- TlNaRb2I4 (No. 10): HSE mean Na-site bond distance (CN = 6) 3.399 Å
- Na6H4IBr (No. 12): r²SCAN mean Na-site bond distance (CN = 6) 2.725 Å
- NaAgAlF6 (C2): r²SCAN mean Na-site bond distance (CN = 6) 2.359 Å
- Na4HClBr2 (No. 10): HSE mean Na-site bond distance (CN = 6) 2.853 Å